## WRu2Zn [P4/mmm, No. 123]
DFT-PBEsol results
formation energy per atom: -0.07 eV per atom

## Nb2RhCo [P4/mmm, No. 123]
DFT-HSE06 results
remark: doubtful: it includes the strain energy of another functional's geometry
formation energy per atom: -0.12 eV per atom